gas-phase protolysis Hf(N(CH3)2)3Cp + HI → Hf(N(CH3)2)3I + CpH by ωB97X-D3(BJ) => length of the newly formed Hf–I bond in the first product 2.74 Å, Mayer bond order of the first product's new hafnium–iodine bond 0.99, Hirshfeld atomic charge of hafnium in product 1 0.60 e, interatomic distance R(H-C) of the newly created bond in the second product 1.11 Å, second-product Mayer bond order for the newly created H–C bond 0.92